Simulation summary

Calculations on a 2D sheet of TeAsI (P21/m, No. 11) (2 monolayers) with HSE06+D3 yield a calculated energy gap of 1.5 eV. Calculations on a (100)-oriented surface of SrPdMnGe2 (I-4m2, No. 119) (4.3 Å slab) with HISS yield a calculated energy gap of 0.0 eV.